DFT results

monoclinic Au2Rh2Ge2Se5S3 (#8) by DFT (PBEsol) => energy of mixing ΔE_mix (reference states: AuRhGeS4 and AuRhGeSe4, both in space group Imma) 9.756 meV per atom
AuRhGeSeS3 (C2/m) by DFT (PBEsol) => energy of mixing ΔE_mix (reference states: AuRhGeS4 and AuRhGeSe4, both in space group Imma) 7.747 meV per atom